Computed values

| formula | functional | remark | ε$_d$ (surface-layer Pt, E$_F$ = 0) [eV] |
|---|---|---|---|
| oxygen adsorbed on Pt(111) at a coverage of 0.25 monolayer | r2SCAN+rVV10 | the program warned about an electronic state; the added element's arrangement is assumed | -2.73 |